Simulation summary

KNa₂Bi₃ (Pmmm) / r2SCAN+rVV10 / E_form: -0.4 eV per atom